{"compound": "lanthanum scandium tantalum oxide LaScTa2O8", "space_group": "C222", "method": "DFT-PBEsol", "remark": "doubtful: the cell and its end members may not have kept one structure", "energy of mixing ΔE_mix (reference states: ScTaO4 and LaTaO4, both in space group I-4m2) [meV per atom]": 11.45}